First-principles data

| Formula | Symmetry | Theory | Result |
|---|---|---|---|
| GaFe4Y4 | C2/m, No. 12 | r2SCAN meta-GGA | distance between nearest iron atoms 2.35 Å; Fe–Ga nearest-neighbor distance 2.54 Å; Y–Fe nearest-neighbor distance 2.95 Å |
| NbTi4N5 | C2/m, No. 12 | r2SCAN meta-GGA | Ti–N nearest-neighbor distance 2.09 Å; Nb–N nearest-neighbor distance 2.18 Å |
| Fr6I5Cl | C2/m, No. 12 | r2SCAN+rVV10 | Fr–Cl nearest-neighbor distance 3.62 Å; Fr–I nearest-neighbor distance 3.85 Å |
| Ba7AuBi2O2 | I4/mmm | r2SCAN+rVV10 | Ba–O nearest-neighbor distance 2.66 Å; Ba–Bi nearest-neighbor distance 3.56 Å; Ba–Au nearest-neighbor distance 3.76 Å |